DFT results

[scalar-relativistic CCSD(T)] Ni + Zr system (two neutral atoms in free space), head-on impact, CM-frame energies, lowest electronic state obtained (remark: not checked against measurements): minimum internuclear distance at a collision energy of 3000 eV = 0.4187 angstrom
[scalar-relativistic Hartree-Fock] Si + Pb system (two neutral atoms in free space), head-on impact, CM-frame energies, lowest electronic state obtained (remark: not checked against measurements; lacks spin-orbit coupling, which matters here): minimum internuclear distance at a collision energy of 1 eV = 2.043 angstrom, minimum internuclear distance at a collision energy of 3 eV = 1.918 angstrom, minimum internuclear distance at a collision energy of 10 eV = 1.657 angstrom, minimum internuclear distance at a collision energy of 30 eV = 1.378 angstrom, minimum internuclear distance at a collision energy of 100 eV = 1.080 angstrom
[scalar-relativistic r2SCAN] Na + Tl system (two neutral atoms in free space), head-on impact, CM-frame energies, lowest electronic state obtained (remark: not checked against measurements): minimum internuclear distance at a collision energy of 300 eV = 0.785 angstrom, minimum internuclear distance at a collision energy of 1000 eV = 0.551 angstrom, minimum internuclear distance at a collision energy of 3000 eV = 0.3787 angstrom
[scalar-relativistic MP2] W + Bi system (two neutral atoms in free space), head-on impact, CM-frame energies, lowest electronic state obtained (remark: not checked against measurements; lacks spin-orbit coupling, which matters here): minimum internuclear distance at a collision energy of 1 eV = 2.077 angstrom, minimum internuclear distance at a collision energy of 3 eV = 1.987 angstrom, minimum internuclear distance at a collision energy of 10 eV = 1.813 angstrom, minimum internuclear distance at a collision energy of 100 eV = 1.301 angstrom
[scalar-relativistic r2SCAN] Hf + Pt system (two neutral atoms in free space), head-on impact, CM-frame energies, lowest electronic state obtained (remark: not checked against measurements; lacks spin-orbit coupling, which matters here): minimum internuclear distance at a collision energy of 1 eV = 1.746 angstrom, minimum internuclear distance at a collision energy of 3 eV = 1.702 angstrom, minimum internuclear distance at a collision energy of 10 eV = 1.596 angstrom, minimum internuclear distance at a collision energy of 30 eV = 1.434 angstrom, minimum internuclear distance at a collision energy of 100 eV = 1.206 angstrom
[scalar-relativistic PBE0] isolated system of two neutral beryllium atoms, head-on impact, CM-frame energies, lowest electronic state obtained (remark: not checked against measurements): minimum internuclear distance at a collision energy of 1 eV = 1.652 angstrom, minimum internuclear distance at a collision energy of 3 eV = 1.417 angstrom, minimum internuclear distance at a collision energy of 10 eV = 1.054 angstrom, minimum internuclear distance at a collision energy of 30 eV = 0.691 angstrom, minimum internuclear distance at a collision energy of 100 eV = 0.4293 angstrom, minimum internuclear distance at a collision energy of 300 eV = 0.2625 angstrom
[scalar-relativistic ωB97M-V] Cl + Ag system (two neutral atoms in free space), head-on impact, CM-frame energies, lowest electronic state obtained (remark: not checked against measurements): minimum internuclear distance at a collision energy of 1 eV = 1.731 angstrom, minimum internuclear distance at a collision energy of 3 eV = 1.659 angstrom, minimum internuclear distance at a collision energy of 10 eV = 1.502 angstrom, minimum internuclear distance at a collision energy of 30 eV = 1.288 angstrom, minimum internuclear distance at a collision energy of 100 eV = 1.022 angstrom, minimum internuclear distance at a collision energy of 300 eV = 0.800 angstrom
[scalar-relativistic ωB97M-V] B + K system (two neutral atoms in free space), head-on impact, CM-frame energies, lowest electronic state obtained (remark: not checked against measurements): minimum internuclear distance at a collision energy of 1000 eV = 0.2993 angstrom, minimum internuclear distance at a collision energy of 3000 eV = 0.1717 angstrom
[scalar-relativistic MP2] an isolated pair of neutral O and W atoms, lowest electronic state found, head-on collision, by centre-of-mass energy (remark: not checked against measurements): minimum internuclear distance at a collision energy of 300 eV = 0.674 angstrom, minimum internuclear distance at a collision energy of 1000 eV = 0.4767 angstrom, minimum internuclear distance at a collision energy of 3000 eV = 0.3247 angstrom
[scalar-relativistic MP2] H + Sc system (two neutral atoms in free space), head-on impact, CM-frame energies, lowest electronic state obtained (remark: not checked against measurements): minimum internuclear distance at a collision energy of 1000 eV = 0.1379 angstrom, minimum internuclear distance at a collision energy of 3000 eV = 0.0658 angstrom
[scalar-relativistic CCSD(T)] Mn + Cd system (two neutral atoms in free space), head-on impact, CM-frame energies, lowest electronic state obtained (remark: not checked against measurements): minimum internuclear distance at a collision energy of 1000 eV = 0.607 angstrom, minimum internuclear distance at a collision energy of 3000 eV = 0.429 angstrom
[scalar-relativistic PBE0] V + Tl system (two neutral atoms in free space), head-on impact, CM-frame energies, lowest electronic state obtained (remark: not checked against measurements; lacks spin-orbit coupling, which matters here): minimum internuclear distance at a collision energy of 1 eV = 2.099 angstrom, minimum internuclear distance at a collision energy of 3 eV = 1.956 angstrom, minimum internuclear distance at a collision energy of 10 eV = 1.718 angstrom, minimum internuclear distance at a collision energy of 30 eV = 1.449 angstrom, minimum internuclear distance at a collision energy of 100 eV = 1.144 angstrom